{"compound": "trigonal CGa2S", "space_group": "P3m1", "method": "PBE0", "computed band gap [eV]": 2.77}
{"compound": "hexagonal FeMn", "space_group": "P-6m2", "method": "LDA", "density of states within about 0.2 eV of the Fermi level [states/eV per atom]": 1.121, "mean Fermi velocity [10⁵ m/s]": 3.620}
{"compound": "trigonal BiBr9Cs3Sb", "space_group": "P3m1", "system": "+1.2% [1-100] uniaxial strain", "method": "PBE", "lattice constant a [Å]": 8.253, "lattice constant c [Å]": 9.988, "density [g/cm³]": 4.114, "mean distance to the nearest neighbour [Å]": 3.060, "shortest distance from Bi to its first shell of neighbours [Å]": 2.780, "longest distance from Bi to its first shell of neighbours [Å]": 3.002}
{"compound": "trigonal C7GeSi6Sn2", "space_group": "P3m1", "system": "-3% (0001) biaxial strain", "method": "PET-MAD-S 1.6 (machine-learned potential)", "volume [Å³ per atom]": 12.5}
{"compound": "hexagonal Mo2NbReS8", "space_group": "P-6m2", "method": "vdW-DF-cx", "net magnetic moment [μB per atom]": 0.03}
{"compound": "ScNaF4", "space_group": "R-3m", "method": "GLLB-SC", "remark": "doubtful", "mean electron effective mass [electron masses]": 6.78}
{"compound": "monoclinic N7Ti4Zr3", "space_group": "C2/m", "method": "PBEsol", "density of states within about 0.4 eV of the Fermi level [states/eV per atom]": 0.399}
{"compound": "orthorhombic ordered W0.25Mo0.75S2", "space_group": "Imm2", "system": "-1.5% (010) biaxial strain", "method": "PBE+D3(BJ)", "longest distance from W to its first shell of neighbours [Å]": 2.396, "strain normal to the (010) plane [%]": 0.523}
{"compound": "Ba2SrTi3O9", "space_group": "P3m1", "system": "-2% uniaxial strain along [1-100]", "method": "MACE-MPA-0+D3(BJ) (machine-learned potential)", "volume [Å³ per atom]": 12.6}
{"compound": "SnGeSe2", "space_group": "Pmn21", "system": "+0.8% biaxial strain in the (010) plane", "method": "rev-vdW-DF2", "hole mass (harmonic mean over directions) [m_e]": 0.241, "energy relative to the unstrained cell [meV/atom]": 0.738, "mean in-plane stress, positive in tension [GPa]": 0.650}
{"compound": "In3Na5O4", "space_group": "C2/m", "method": "PBE", "density of states within about 0.4 eV of the Fermi level [states/eV per atom]": 0.231}
{"compound": "monoclinic Al5In3N2P2Sb4", "space_group": "Cm", "method": "PET-OMat-S (machine-learned potential)", "shear modulus (Hill average) [GPa]": 22.34, "Young's modulus (Hill average) [GPa]": 59.78}